Computed values

At the RPBE//r2SCAN+rVV10 level, the etch step *CuBr + *Br → CuBr2(g) (the Cu is an adatom, and takes Br from the terrace) on Cu(100) with 3.9×10¹⁴ cm⁻² Br adsorbed on the terrace (1.01 nm² surface cell) (remark: not checked against measurements; the open-shell product is less sure) shows an overall barrier including desorption (largest rise from any state to a later one) of 1.99 eV.
According to HSE06-D3(BJ)//r2SCAN+rVV10, the reaction Ga(C2H5)3(g) + H* → Ga(C2H5)2* + C2H6(g) (exchange with a surface group; the molecule's C atom bonds to the surface group's H atom, and the rest of the molecule stays on the surface) at a surface P atom on H-covered InP(001)-2×2 (one H on each dimer, 1.39 nm² cell) (remark: not checked against measurements; includes a rearrangement after desorption) has an overall energy barrier including desorption (largest rise from any state to a later one) of 0.95 eV.